Computed values

r2SCAN+rVV10 run on C12H8CuN4O2 (P2_1, #4) finished: formation energy = -0.05 eV/atom
r2SCAN+rVV10 run on C9H4OF4 (P1, #1) finished: formation energy = -0.38 eV/atom
r2SCAN run on Rb3Pu(AsO4)2 (C2/m, #12) finished: formation energy = -2.12 eV/atom
r2SCAN run on Na3Cd2RuO6 (C2/m, #12) finished: formation energy = -1.47 eV/atom
r2SCAN run on Ti3Ir2Pt (Cmmm, #65) finished: formation energy = -0.94 eV/atom
r2SCAN run on Ta3NbPt (P2_1/m, #11) finished: formation energy = -0.32 eV/atom
r2SCAN+rVV10 run on ZrTe3 (Cmcm, #63) finished: formation energy = -0.83 eV/atom
r2SCAN run on Au2Al (Pnma, #62) finished: formation energy = -0.27 eV/atom [expt.: Au2Al (γ): formation enthalpy = -104.7 kJ/mol]
r2SCAN run on Mg3ZnGa12 (P4/mmm) finished: formation energy = 0.00 eV/atom
r2SCAN run on EuBeH4 (Pnma, #62) finished: formation energy = -0.51 eV/atom
r2SCAN run on Ti12In3Sb (Pmmm, #47) finished: formation energy = -0.24 eV/atom
r2SCAN+rVV10 run on La8SnBi5 (I-4, #82) finished: formation energy = -1.10 eV/atom
r2SCAN run on Pr2(CN2)3 (C2/m, #12) finished: formation energy = -0.87 eV/atom
r2SCAN run on U6Fe16Si7C (Fm-3m) finished: formation energy = -0.23 eV/atom
r2SCAN run on CoTi6N3 (P21/m) finished: formation energy = -1.26 eV/atom
r2SCAN+rVV10 run on KCaAcBr6 (P-31c, #163) finished: formation energy = -2.21 eV/atom
r2SCAN+U run on Na2CuV2O4F6·2H2O (P2_1/c, #14) finished: formation energy = -2.14 eV/atom
r2SCAN run on Ni15GaSb4 (P4/mmm, #123) finished: formation energy = -0.13 eV/atom
r2SCAN+rVV10 run on hörnesite (Mg3(AsO4)2·8H2O) finished: formation energy = -1.52 eV/atom
r2SCAN run on Ca4Ag3Sn (Pmm2, #25) finished: formation energy = -0.41 eV/atom
r2SCAN run on LaPdGa3 (I4mm) finished: formation energy = -0.80 eV/atom
r2SCAN run on Ba6Cu11F34 (P-1, #2) finished: formation energy = -2.69 eV/atom
r2SCAN run on AgAuZn (Imm2, #44) finished: formation energy = -0.12 eV/atom
r2SCAN+rVV10 run on BaZrS3 (C2/m, #12) finished: formation energy = -2.10 eV/atom
r2SCAN run on Y4Rh2CuGa (P4/mmm, #123) finished: formation energy = -0.63 eV/atom
r2SCAN+rVV10 run on Cs2TaI4Br2 (C2/m, #12) finished: formation energy = -1.28 eV/atom